Zr<sub>2</sub>Cu<sub>2</sub>Si<sub>3</sub> [Cmcm, orthorhombic], (021) facet
functional: r2SCAN meta-GGA
E<sub>surf</sub>: 1.55 J m⁻²

Ra4HfO6 [R-3c], (10-11) surface
functional: r2SCAN meta-GGA
remark: perhaps lowered by a distortion
E<sub>surf</sub>: 0.82 J m⁻²

MgZnSn<sub>2</sub>As<sub>4</sub> [I-4, tetragonal], (101) facet
functional: r²SCAN+rVV10
remark: may be polar
E<sub>surf</sub>: 0.92 J m⁻²

MnCo<sub>7</sub>Pd<sub>24</sub> [Pm-3m, cubic], (110) facet
functional: r2SCAN meta-GGA
E<sub>surf</sub>: 1.78 J m⁻²

Mn<sub>3</sub>FeCo<sub>4</sub> [P4/mmm, tetragonal], (111) facet
functional: r2SCAN meta-GGA
E<sub>surf</sub>: 2.66 J m⁻²

ordered Hg<sub>0.25</sub>Zn<sub>0.75</sub>Te [Pmn2<sub>1</sub>, orthorhombic], (230) facet
functional: r²SCAN+rVV10
E<sub>surf</sub>: 0.34 J m⁻²

CuZnZrTe<sub>3</sub> [C2/m, monoclinic], (100) facet
functional: r2SCAN meta-GGA
E<sub>surf</sub>: 0.24 J m⁻²

Zr<sub>3</sub>Ge [P4<sub>2</sub>/n, tetragonal], (211) facet
functional: r²SCAN+rVV10
E<sub>surf</sub>: 2.10 J m⁻²

ScFeGe [P-62m], (21-31) surface
functional: r2SCAN meta-GGA
E<sub>surf</sub>: 1.65 J m⁻²

cubic RuTe<sub>2</sub>, (100) facet
functional: r2SCAN meta-GGA
E<sub>surf</sub>: 0.89 J m⁻²

Nd<sub>2</sub>MgSe<sub>4</sub> [Fd-3m, cubic], (100) facet
functional: r²SCAN+rVV10
E<sub>surf</sub>: 0.69 J m⁻²

Nb<sub>4</sub>FeP [I422, tetragonal], (211) facet
functional: r2SCAN meta-GGA
E<sub>surf</sub>: 2.40 J m⁻²